r2SCAN gives C3CaS6Ta6 [No. 12] a resistivity times mean free path along worst axis of 833 ×10⁻¹⁶ Ω m².
r2SCAN gives MoPt12Ga3 [P4/mmm] a resistivity times mean free path along worst axis of 32.5 ×10⁻¹⁶ Ω m² and a spin polarisation of current of 16 %.
r2SCAN predicts that InPdSm [No. 189] has a resistivity times mean free path along worst axis of 25.1 ×10⁻¹⁶ Ω m².
r2SCAN gives Hf10Sn7 [P-31m] a resistivity times mean free path along worst axis of 43.6 ×10⁻¹⁶ Ω m².
r2SCAN gives AsGeIr2Sr [No. 107] a resistivity times mean free path along worst axis of 22.2 ×10⁻¹⁶ Ω m².
r2SCAN predicts that Mg4NiIrIn2 [P-6m2] has a resistivity times mean free path along worst axis of 17.9 ×10⁻¹⁶ Ω m².
r2SCAN gives HfZrCS [P-3m1] a resistivity times mean free path along worst axis of 52.6 ×10⁻¹⁶ Ω m².
r2SCAN predicts that MnMo4Nb5 [No. 123] has a resistivity times mean free path along worst axis of 25.9 ×10⁻¹⁶ Ω m².
r2SCAN gives Pd4RhSb3Sr2 [No. 115] a resistivity times mean free path along worst axis of 37.7 ×10⁻¹⁶ Ω m².
r2SCAN gives AlRuY [No. 62] a resistivity times mean free path along worst axis of 36.3 ×10⁻¹⁶ Ω m².
r2SCAN gives Ge2MoPt2Si [No. 26] a resistivity times mean free path along worst axis of 44.5 ×10⁻¹⁶ Ω m².
r2SCAN predicts that Ag3Au12Zn [No. 123] has a resistivity times mean free path along worst axis of 10.8 ×10⁻¹⁶ Ω m².
r2SCAN predicts that Ca2Rh5B2Sb [P4/mbm] has a resistivity times mean free path along worst axis of 33.5 ×10⁻¹⁶ Ω m².
r2SCAN predicts that Fe6Pd5Au [Immm] has a resistivity times mean free path along worst axis of 10.2 ×10⁻¹⁶ Ω m² and a spin polarisation of current of 49 %.
r2SCAN predicts that Ca2MgSn5 [Pbam] has a resistivity times mean free path along worst axis of 20.0 ×10⁻¹⁶ Ω m².
r2SCAN gives AlGaMg [No. 187] a resistivity times mean free path along worst axis of 8.96 ×10⁻¹⁶ Ω m².